Simulation summary

With r2SCAN meta-GGA, we obtain for KNaPd (space group Pnma) a V/N of 28.8 Å^3/atom.

With r2SCAN meta-GGA, we obtain for Y4Mg2RuSi3 (space group Immm) (spin polarization neglected) a V/N of 21.9 Å^3/atom.

With DFT (PBE), we obtain for TiC2 (space group P6/mmm) a ΔHf of 0.56 eV per atom.

Calculations on O3-NaTiO2 (space group R-3m) with r2SCAN meta-GGA (remark: the magnetic order is undecided) yield a maximum local magnetic moment of 0.67 μ_B, a saturation magnetisation μ_0M_s of 0.00 T, a magnitude of the spin polarisation P at the Fermi energy of 0.0 % and a ferromagnetic stabilization energy relative to the lowest competing magnetic order of -2 meV per magnetic atom.

With r2SCAN meta-GGA, we obtain for SrCuBi (space group P63/mmc) a ΔHf of -0.64 eV per atom.

Calculations on PbBiTe4 (space group P-3m1) (start: r²SCAN) with GW (G0W0@r2SCAN) yield a calculated energy band gap of 0.79 eV.

Calculations on Os7Si3B5 (space group P-62m) with r2SCAN meta-GGA yield a total magnetic moment per atom of 0.00 μ_B/atom.

Calculations on Ag2CdGeS4 (space group Pmn21) with r2SCAN meta-GGA yield an energy released on O2 uptake of 4.00 eV per molecule and a gravimetric O2 uptake in the first step of 5.4 %.

Calculations on KMn4Sb3 (space group P4/mmm) with r2SCAN+rVV10 yield a calculated Eg^dir of 0.48 eV.

Calculations on rhombohedral FeF3 (space group R-3c) (element: Fe) with r2SCAN meta-GGA yield a ⁵⁷Fe IS range over all sites of 0.00 mm/s and a ⁵⁷Fe quadrupole splitting of 0.04 mm/s.

Calculations on Heusler TiMnCo2 (space group Fm-3m) (transition: Curie) with r2SCAN linear response, mean field yield a Curie temperature TC in the mean-field approximation (linear-response method) of 1782 K.

Calculations on YB3O6 (space group Ibam) with DFT (PBE) yield a calculated Eg^dir of 5.19 eV.